Simulation summary

| Crystal | Symmetry | Method | Result |
|---|---|---|---|
| Ca₈Au₂Al | C2/m | r²SCAN | states at the Fermi level 0.58 per eV per atom |
| Ba(XeF2)5(AsF6)2 | Fmmm | r²SCAN | elastic constant (C11) 19.5 GPa; elastic constant (C12) 15.3 GPa; elastic constant (C13) 13.9 GPa; elastic constant (C22) 27.8 GPa; elastic constant (C23) 12.4 GPa; elastic constant (C33) 36.6 GPa |